{"formula": "ScMoAl2", "sg": "Immm", "xc": "r2SCAN", "imaginary part of the dielectric constant due to interband transitions at 0.5 eV": 8.2, "imaginary part of the dielectric constant due to interband transitions at 0.75 eV": 11, "imaginary part of the dielectric constant due to interband transitions at 1 eV": 13, "imaginary part of the dielectric constant due to interband transitions at 1.25 eV": 29, "imaginary part of the dielectric constant due to interband transitions at 1.5 eV": 26, "imaginary part of the dielectric constant due to interband transitions at 2 eV": 25}